Simulation summary

DFT-r2SCAN gives ordered AlP0.875As0.125 (F-43m, No. 216) (on the lattice of Ga8P7As) a theoretical bandgap energy of 1.73 eV.

DFT-HSE06 gives ordered SrS0.5Se0.5 (R3m, No. 160) a theoretical bandgap energy of 3.32 eV.